Calculated properties

r2SCAN+U predicts that TlSrMoF₆ (space group P-31c) has a valence-band effective DOS at 300 K of 1.9e+20 cm⁻³, a valence-band separation E_v1 − E_v2 within the VBM spin channel of 0.02 eV and a magnitude of the VBM offset between spin channels of 1.51 eV.

r2SCAN+U predicts that CsCr(SO₄)₂ (space group P-3) has a valence-band effective DOS at 300 K of 1.2e+21 cm⁻³, a valence-band separation E_v1 − E_v2 within the VBM spin channel of 0.15 eV and a magnitude of the VBM offset between spin channels of 0.72 eV.

r²SCAN predicts that Na₂PuSe₂S (space group C2/m) has a valence-band effective DOS at 300 K of 4.2e+19 cm⁻³, a valence-band separation E_v1 − E_v2 within the VBM spin channel of 0.03 eV and a magnitude of the VBM offset between spin channels of 0.51 eV.

r2SCAN+rVV10 predicts that CsBeVTe₃ (space group P2₁/m) has a valence-band effective DOS at 300 K of 1.1e+19 cm⁻³, a valence-band separation E_v1 − E_v2 within the VBM spin channel of 0.10 eV and a magnitude of the VBM offset between spin channels of 0.21 eV.

r2SCAN+U predicts that TlUBr4 (space group C2/c) has a valence-band effective DOS at 300 K of 3.5e+19 cm⁻³, a valence-band separation E_v1 − E_v2 within the VBM spin channel of 0.10 eV and a magnitude of the VBM offset between spin channels of 1.44 eV.

r2SCAN+U predicts that V4O3F9 (space group P1) has a valence-band effective DOS at 300 K of 3.7e+20 cm⁻³, a valence-band separation E_v1 − E_v2 within the VBM spin channel of 0.00 eV and a magnitude of the VBM offset between spin channels of 2.52 eV.

r2SCAN+U predicts that Rb₃Cu₂CoF₉ (space group Cm) has a valence-band effective DOS at 300 K of 1.2e+20 cm⁻³, a valence-band separation E_v1 − E_v2 within the VBM spin channel of 0.17 eV and a magnitude of the VBM offset between spin channels of 0.53 eV.

r²SCAN predicts that Fr₂LiPd₃F₁₂ (space group R-3m) has a valence-band effective DOS at 300 K of 7.6e+19 cm⁻³, a valence-band separation E_v1 − E_v2 within the VBM spin channel of 0.64 eV and a magnitude of the VBM offset between spin channels of 0.07 eV.

r2SCAN+rVV10 predicts that C4H12Cl2CuN20 (space group P4nc) has a valence-band effective DOS at 300 K of 3.6e+20 cm⁻³, a valence-band separation E_v1 − E_v2 within the VBM spin channel of 0.00 eV and a magnitude of the VBM offset between spin channels of 0.41 eV.

r²SCAN gives P₃TeO₉ (space group Cc) a valence-band effective DOS at 300 K of 1.6e+21 cm⁻³, a valence-band separation E_v1 − E_v2 within the VBM spin channel of 0.00 eV and a magnitude of the VBM offset between spin channels of 1.56 eV.

r2SCAN+U predicts that NiTiO₃ (space group P1) has a valence-band effective DOS at 300 K of 2.7e+20 cm⁻³, a valence-band separation E_v1 − E_v2 within the VBM spin channel of 0.30 eV and a magnitude of the VBM offset between spin channels of 0.26 eV.

r²SCAN predicts that NaYbCu₂F₈ (space group I422) has a valence-band effective DOS at 300 K of 6.2e+20 cm⁻³, a valence-band separation E_v1 − E_v2 within the VBM spin channel of 0.01 eV and a magnitude of the VBM offset between spin channels of 0.14 eV.